At the a calculation of the electrons' pair interaction (RPA screening on LDA's bands, with Morel-Anderson retardation) level, MgCu4Sn-type LaMgNi4 shows a Coulomb pseudopotential μ* for a phonon energy of 25 meV of 0.12.